{"compound": "ordered Cd0.75Zn0.25Te", "space_group": "P-43m", "system": "Zn vacancy hopping, ion charge: 2, path: the easiest", "method": "r²SCAN+rVV10 on a learned potential's paths", "migration barrier by its own sites alone [eV]": 1.32}
{"compound": "ordered Mg0.125Cd0.875Te", "space_group": "F-43m", "system": "Mg vacancy hopping, ion charge: 2, path: the easiest", "method": "HSE06 on a learned potential's paths", "migration barrier by its own sites alone [eV]": 2.12}
{"compound": "Ga7AlAs8", "space_group": "F-43m", "system": "Al migration by the vacancy mechanism, charge: 3, path: the easiest", "method": "HSE06 on a learned potential's paths", "migration barrier by its own sites alone [eV]": 5.05}
{"compound": "La3YO6", "space_group": "R-3", "system": "La migration by the vacancy mechanism, charge: 3, path: the easiest", "method": "r²SCAN on a learned potential's paths", "migration barrier by its own sites alone [eV]": 2.08}
{"compound": "In7AlP8", "space_group": "F-43m", "system": "Al migration by the vacancy mechanism, charge: 3, path: the easiest", "method": "HSE06 on a learned potential's paths", "migration barrier by its own sites alone [eV]": 4.85}
{"compound": "ordered In1.75Ga0.25O3", "space_group": "C2/c", "system": "In vacancy hopping, ion charge: 3, path: the easiest", "method": "HSE06 on a learned potential's paths", "migration barrier by its own sites alone [eV]": 2.14}
{"compound": "CuCr4GeS8", "space_group": "F-43m", "system": "Cu vacancy hopping, path: the easiest", "method": "r²SCAN on a learned potential's paths", "migration barrier by its own sites alone [eV]": 2.08}